Calculated properties

| Crystal | Space group | Case | Functional | Remark | Result |
|---|---|---|---|---|---|
| C2 Ge1 Si3(100) surface | Pmn21, #31 | 9.3 Å film | r²SCAN | - | surface energy 1.6 J/m² |
| Al1 Cu1 V2 | P4/mmm, #123 | Ni_Cu, 1 in 8 | r²SCAN | - | substitution energy -0.4 eV |
| SrCaRu2O6 | Amm2 | H substituting for O (site 2 of 4), 1 in 18 | r2SCAN+rVV10 | doubtful: it includes the strain energy of another functional's geometry | substitution energy 3.1 eV |
| Al2 Co5 Ir1 | Amm2, #38 | neutral Al_Co (site 1 of 3), 32-atom cell | GGA-PBEsol | - | density of states within about 0.4 eV of the Fermi level 1.243 states/eV per atom; spin polarisation near the Fermi level -55.95 %; net spin moment of the cell 24.31 μB; largest spin moment on one atom 1.411 μB |
| kesterite-type Cu2ZnSnSe4 | - | Lu_Sn, 1 in 4 | r2SCAN+SOC | doubtful: it includes the strain energy of another functional's geometry | substitution energy -2.8 eV |
| Hf2 Ir1 Si2 | Immm, #71 | - | GGA-PBEsol | - | bulk modulus 197 GPa |
| Ca2Cr3O8 | C2/m | neutral O vacancy (site 2 of 3), 26-atom cell, from the pure elements | HSE | doubtful: it includes the strain energy of another functional's geometry | formation energy 2.6 eV |
| F4 O1 Pu4 S3 | I-42m, #121 | - | BEEF-vdW | - | net magnetic moment 1.7 μB per atom |
| Ba1 Cu2 Mg1 | P63/mmc, #194 | Mn_Cu, 1 in 16 | MACE-MPA-0 (machine-learned potential) | - | substitution energy 1.1 eV |
| Mo1 P3 Ta1 W1 | Pmm2, #25 | neutral W_Ta (site 1 of 2), 48-atom cell, from the pure elements | r²SCAN | - | formation energy 1.2 eV |
| TaRu3Co2Al4 | Amm2 | (010) surface, 8.4 Å film | BEEF-vdW | - | work function 4.9 eV |
| Al1 In4 N5(010) surface | Cm, #8 | 5.1 Å film | GGA-PBEsol | - | surface energy 1.6 J/m² |
| Ca1 Mg1 S2(001) surface | Cmcm, #63 | 8.2 Å film | rev-vdW-DF2 | - | electron affinity 2.4 eV |
| Al1 C4 Ti1 V2 | P-1, #2 | neutral v_C (next to 2 Al, 1 Ti and 3 V), 32-atom cell | mTASK | - | density of states within about 0.4 eV of the Fermi level 0.301 states/eV per atom |
| Ge1 La1(100) surface | Cmcm, #63 | 4.5 Å film | r²SCAN | - | mean distance to the nearest neighbour 2.758 Å; distance between the film's outermost nuclei 3.516 Å; shortest distance between two atoms 2.513 Å |
| Ga4 Tb1 Ti2 | I4/mmm, #139 | - | v2-sregTM | - | density of states within about 0.4 eV of the Fermi level 1.161 states/eV per atom; spin polarisation near the Fermi level -33.05 %; largest spin moment on one atom 5.811 μB |
| Mo1 Ti4(101) surface | I4/m, #87 | 8.7 Å film | SCAN+rVV10 | - | density of states within about 0.2 eV of the Fermi level 1.276 states/eV per atom |
| Mg2 S1 Se4 Te1 Zn4 | Cm, #8 | - | GGA-PBEsol | - | formation energy -0.8 eV per atom |
| Br5 Cd2 Cl1 Cs2 | I4/mmm, #139 | - | GGA-PBEsol | - | formation energy -1.4 eV per atom |
| KFeMo2O8 | P-3 | neutral Fe-on-Mo antisite, 36-atom cell, from the pure elements | HSE | doubtful: two programs disagree under PBEsol | formation energy 6.6 eV |
| GeSi3 | Cmcm | neutral Ge interstitial, under +2.4% of biaxial strain in the (010) plane, 32-atom cell | GGA-PBEsol | - | largest shift of a host atom 1.475 Å |
| Cu4 Pt3(11-20) surface | R3m, #160 | 6.7 Å film | HISS | - | density of states within about 0.2 eV of the Fermi level 0.328 states/eV per atom |
| C2 Hf3 Sn2 Zr1(11-20) surface | P3m1, #156 | 6.6 Å film | r²SCAN | - | surface energy 2.1 J/m² |
| CaSr3Ni | Fmm2 | - | DFT-LDA | - | density of states within about 0.4 eV of the Fermi level 0.593 states/eV per atom |